Simulation summary

When W(CO)6 adsorbed on a full inhibitor layer of aniline (bound by aniline → C6H6N* + ½ H2; 2.7 per nm²) on bare W(110) surface (1.48 nm² cell) is calculated with r2SCAN+rVV10 (remark: not checked against measurements), the energy of molecular adsorption, with negative values meaning bound is -0.63 eV.
We ran transition-state theory on HSE06-D3(BJ)//r2SCAN+rVV10 on the reaction Hf(NMe2)4 → Hf(NMe2)3* + NMe2* (Hf(NMe2)4 = tetrakis(dimethylamido)hafnium) at a full inhibitor layer of 3-hexyne (bound by hexyne + H* → C6H11*; 2.7 per nm²), less one molecule per cell, on amorphous MoO3 slab with a surface OH density of 4.1 per nm², modeling the native oxide on molybdenum (1.46 nm² cell, gas at 10 Pa) (remark: not checked against measurements; a surface atom is drawn up, over an unknown barrier; from a constrained structure, not a true saddle; one patch of a glass that a learned potential made; with estimated vibrations) and found that its decadic logarithm of the rate coefficient in s⁻¹ for reaction out of the adsorbed state at 250 °C is 6.9.